DFT results

Within HSE06-D3//r²SCAN+rVV10, Co(CO)₃(NO) adsorbed on the α-cristobalite SiO₂ (101) surface (4.9 single silanols nm⁻²) (molecular adsorption, coverage 0.61 nm⁻²) (remark: the same calculation in r2SCAN+rVV10 missed its lab check) is found to have an adsorption energy (negative if bound) of -0.51 eV.